1. SrMgZnN2 in I4mm: hybrid DFT (HSE06) E$_f$ -0.28 eV/atom
2. copper gold indium telluride CuAuIn$_2$Te$_4$ in I-4, no. 82: DFT (r2SCAN) E$_f$ -0.33 eV/atom
3. calcium copper boride CaCuB in P-6m2, no. 187: DFT (r2SCAN) E$_f$ 0.12 eV/atom
4. MgBeGe2Sb4 in I-4: DFT (PBEsol) E$_f$ 0.05 eV/atom